Compound  Symmetry  System  Method  Tensile surface stress τ averaged over in-plane directions [N/m]
TlCu4S3  P4/mmm  (101) surface, ending in half a plane of Tl over Cu  r2SCAN  0.0
beta-BiFeO3(0 1 0)  -  terminated by a half layer of BiO over O  r2SCAN+U  -0.8
Sc5Ag4Si6(0 0 1)  No. 71  terminated by Sc over 2 Ag  r2SCAN  -1.2
CuBS2(1 0 -1)  No. 4  terminated by B over S  r2SCAN  -0.3